We ran hybrid DFT (HSE06) on HfSiGe2O8 (Cmmm, no. 65) and found that its calculated smallest direct gap is 4.293 eV. When InGaPSb (P3m1, no. 156) (+4.5% shear, axes [0001] and [1-100]) is calculated with MACE-MPA-0 (machine-learned potential), the elastic strain energy is 3.826 meV/atom and the shear component of the stress tensor is 0.954 GPa. When NaMgLa2 (Pmm2) is calculated with DFT (r2SCAN), the DOS within ~0.2 eV of EF is 0.909 states/eV per atom, the average Fermi velocity is 3.724 10⁵ m/s, the ħω_p (directional average) is 4.093 eV and the product of resistivity and electron mean free path, averaged over directions is 15.11 10⁻¹⁶ Ω m². We ran DFT-PBEsol on CdPbGe2P4 (I-4, no. 82) and found that its calculated band gap is 0.00 eV. We ran DFT (r2SCAN) on La2PdIrIn4 (Amm2) and found that its DOS within ~0.2 eV of EF is 0.622 states/eV per atom. When Ba2ZnSbO6 (Fm-3m, no. 225) is calculated with SevenNet-0 (machine-learned potential) (remark: without LO-TO splitting), the highest-frequency Γ mode without LO–TO splitting is 576 cm^-1. When cubic CaF2 (+1% [110] uniaxial strain) is calculated with DFT-PBEsol, the lowest zone-center optical phonon frequency (negative if imaginary) is 239.0 cm^-1, the ⟨ε∞⟩ is 2.321 and the isotropically averaged refractive index n(λ → ∞) is 1.524. In experiments on unstrained CaF2 (fluorite, Fm-3m), the electronic permittivity is 2.044 (200 K). In experiments on unstrained CaF2 (fluorspar, Fm-3m), the refractive index is 1.434 (at 589 nm). When Mn2Fe2HfZrSi4 (C222) (+5.4% shear strain between [010] and [001]) is calculated with hybrid DFT (HSE06), the net magnetization is 1.17 Bohr magnetons per atom. When ScAlTa2O8 (P2/m, no. 10) is calculated with DFT-PBEsol (remark: doubtful), the average electron effective mass is 0.90 mₑ. We ran hybrid DFT (HSE06) on ordered MgSe0.25Te0.75 (Pmn21, no. 31) and found that its density is 3.654 g/cm^3, its ⟨dNN⟩ is 2.666 angstrom, its lattice constant a is 8.978 angstrom, its unit cell dimension b is 7.770 angstrom, its c is 7.284 angstrom and its mean Se–neighbor distance (4 nearest neighbors) is 2.595 angstrom. When In2AlGa3P6 (P1, no. 1) is calculated with DFT (r2SCAN), the cell volume per atom is 22.0 Å³/atom. We ran r²SCAN-L on CuSc2O (R3m, no. 160) and found that its DOS within ~0.2 eV of EF is 0.734 states/eV per atom and its average Fermi velocity is 2.197 10⁵ m/s. When Hf2TiSe6 (R-3) (+1.5% biaxial strain in the (0001) plane) is calculated with rVV10, the lowest zone-center optical phonon frequency (negative if imaginary) is 44.32 cm^-1. When RbKCsRhH6 (P3m1, no. 156) is calculated with DFT-PBEsol, the Voigt–Reuss–Hill shear modulus is 6.47 GPa, the polycrystalline Young's modulus (Hill) is 16.26 GPa, the elastic stiffness constant C11 is 22.62 GPa, the elastic stiffness constant C12 is 6.19 GPa and the elastic stiffness constant C13 is 0.55 GPa. When La2Rh3Au (R-3m, no. 166) is calculated with hybrid DFT (HSE06), the calculated band gap is 0.00 eV. We ran DFT-PBEsol on YPtInAl4 (P4/mmm, no. 123) (remark: without LO-TO splitting) and found that its highest-frequency Γ mode without LO–TO splitting is 354 cm^-1.